DFT results

* CuI (copper iodide) (F-43m), under uniaxial tension along [110], all other stress components relaxed: r2SCAN meta-GGA (remark: past the first instability in r2SCAN) shortest Cu-I distance (among the unstrained crystal's neighbours, at the highest stress) 2.57 Å, longest Cu-I distance (among the unstrained crystal's neighbours, at the highest stress) 2.81 Å